* La8Y2Sb2SeS3 [C2/m]: HSE06 hybrid DFT volume per atom 30 Å3/atom
* Ti₃Cu₂Al₄ [C2/m, No. 12]: r2SCAN meta-GGA volume per atom 15 Å3/atom
* Li4Nb4SO7 [Cm], +0.75% biaxial strain in the (001) plane: r2SCAN meta-GGA volume per atom 11 Å3/atom
* CaMg₅As₄ [P3̄m1, No. 164]: DFT (PBEsol) volume per atom 22 Å3/atom